PBEsol run on Fe1 V4 Zn1 [P4/mmm, no. 123] finished: V/N = 12.5 Å^3/atom